First-principles data

r²SCAN gives Cd substituting for Ta in Ta2N (P-31m) (1 of 18 replaced) a density of states within about 0.4 eV of the Fermi level of 0.321 states/eV per atom.
r²SCAN predicts that a neutral O interstitial in BaBi4O6Br2 (I4/mmm) (26-atom cell) has a density of states within about 0.4 eV of the Fermi level of 0.154 states/eV per atom.
r²SCAN gives the neutral Ba self-interstitial in BaGa3Si (I4mm) (45-site supercell) a density of states within about 0.4 eV of the Fermi level of 0.296 states/eV per atom.
HSE06+D3(BJ) gives the neutral As self-interstitial in Te3As4 (C2/m) (42-site supercell) a density of states within about 0.4 eV of the Fermi level of 0.259 states/eV per atom.
HSE gives a neutral vacant Ni site in Mg2Ni3B (R-3m) (24-site supercell) a density of states within about 0.4 eV of the Fermi level of 0.348 states/eV per atom.
GGA-PBEsol gives a neutral vacant Pd site in PdGaO2 (P6_3/mmc) (32-site supercell) a density of states within about 0.4 eV of the Fermi level of 0.443 states/eV per atom.
HSE predicts that Mg4RhAg3 (P4/mmm) has a density of states within about 0.4 eV of the Fermi level of 0.253 states/eV per atom.
r²SCAN gives In substituting for Ga in Nb6PdGa (Pm-3) (1 of 4 replaced) a density of states within about 0.4 eV of the Fermi level of 1.133 states/eV per atom.
GGA-PBEsol gives P substituting for S (next to 2 Hf and 1 Sb) in a sheet of HfSbS4 (1 of 24 replaced) a density of states within about 0.4 eV of the Fermi level of 0.266 states/eV per atom.
HSE gives a neutral Mg-on-Pt antisite (site 1 of 4) in Mg2ZrPt9 (P4/mmm) (24-site supercell) a density of states within about 0.4 eV of the Fermi level of 0.471 states/eV per atom.
GGA-PBEsol gives Cl substituting for O (site 1 of 4) in alpha-Cu2As2O7 (1 of 28 replaced) (remark: not the ground state; doubtful: the moment doesn't fit the electron count, so bands are partly filled on this k-mesh) a density of states within about 0.4 eV of the Fermi level of 0.201 states/eV per atom, a spin polarisation near the Fermi level of -28.85 %, a net spin moment of the cell of 6.747 μB and a largest spin moment on one atom of 0.570 μB.
GGA-PBEsol predicts that Cu substituting for Ru in pyrite-type RuO2 (1 of 8 replaced) has a density of states within about 0.4 eV of the Fermi level of 0.579 states/eV per atom.
GGA-PBEsol predicts that Ti2MoAl5 (P4/mmm) has a density of states within about 0.4 eV of the Fermi level of 0.719 states/eV per atom.
GGA-PBEsol gives a neutral La-on-Co antisite in LaCoSb2 (P4/nmm) (32-site supercell) a density of states within about 0.4 eV of the Fermi level of 0.717 states/eV per atom, a spin polarisation near the Fermi level of -7.95 % and a largest spin moment on one atom of 0.837 μB.
r²SCAN predicts that neutral O in an interstitial position in Sc3Ga (Pm-3m) (32-site supercell) has a density of states within about 0.4 eV of the Fermi level of 1.193 states/eV per atom.
r²SCAN+SOC predicts that F substituting for C (next to 2 Hf, 1 Mo and 3 Zr) in HfZr2MoC4 (P-1) (1 in 16) has a density of states within about 0.4 eV of the Fermi level of 0.277 states/eV per atom.
GGA-PBEsol gives Co4Pt5Ni4 (I4/m) a density of states within about 0.4 eV of the Fermi level of 1.213 states/eV per atom, a spin polarisation near the Fermi level of -54.11 % and a largest spin moment on one atom of 1.823 μB.
rVV10 gives Sn4S3Se3Te2 (Pm) a density of states within about 0.4 eV of the Fermi level of 0.310 states/eV per atom.
BEEF-vdW gives Sb8Se3 (C2/m) a density of states within about 0.4 eV of the Fermi level of 0.166 states/eV per atom.
r²SCAN gives Ti substituting for Sc in Sc2Rh5B2Ge (P4/mbm) (1 of 8 replaced) a density of states within about 0.4 eV of the Fermi level of 0.283 states/eV per atom.
r²SCAN predicts that Fe3PtPd2Ni2 (Cm) has a density of states within about 0.4 eV of the Fermi level of 0.660 states/eV per atom, a spin polarisation near the Fermi level of -60.21 % and a largest spin moment on one atom of 3.253 μB.
r²SCAN+SOC gives Y4Ir4Ga (C2/m) a density of states within about 0.4 eV of the Fermi level of 0.562 states/eV per atom.
r²SCAN+SOC predicts that Co substituting for Ni in WRu2Ni (P4/mmm) (1 of 8 replaced) has a density of states within about 0.4 eV of the Fermi level of 0.618 states/eV per atom.
BLYP predicts that alpha-VIr has a density of states within about 0.4 eV of the Fermi level of 0.744 states/eV per atom.
HSE gives a neutral Ir-on-Ge antisite (5-fold site) in Ir5Ge7 (I4mm) (36-atom cell) a density of states within about 0.4 eV of the Fermi level of 0.298 states/eV per atom.
N12 gives Hg substituting for Zn in La2Ir4ZnGe3 (P-4m2) (1 of 4 replaced) a density of states within about 0.4 eV of the Fermi level of 0.567 states/eV per atom.
LDA gives the neutral Si self-interstitial in ZrNbSi2As2 (P4mm) (24-site supercell) a density of states within about 0.4 eV of the Fermi level of 0.331 states/eV per atom.
OFR2 predicts that a neutral vacant Ca site (20-fold site) in Ca3Pt7Al2 (C2/m) (36-site supercell) has a density of states within about 0.4 eV of the Fermi level of 0.448 states/eV per atom.
r²SCAN+D3(BJ)-ATM gives neutral H in an interstitial position in Hf5TaC2 (P3m1) (32-site supercell) a density of states within about 0.4 eV of the Fermi level of 0.674 states/eV per atom.
GGA-PBEsol predicts that Fe substituting for Mg in Ca3MgN (Pm-3m) (1 of 8 replaced) has a density of states within about 0.4 eV of the Fermi level of 0.767 states/eV per atom, a spin polarisation near the Fermi level of -12.44 %, a net spin moment of the cell of 2.794 μB and a largest spin moment on one atom of 3.130 μB.
LDA predicts that Sc3ZrSb2 (P-4m2) has a density of states within about 0.4 eV of the Fermi level of 0.899 states/eV per atom.
HSE gives Ti5Ni4P4 (P-1) a density of states within about 0.4 eV of the Fermi level of 0.468 states/eV per atom.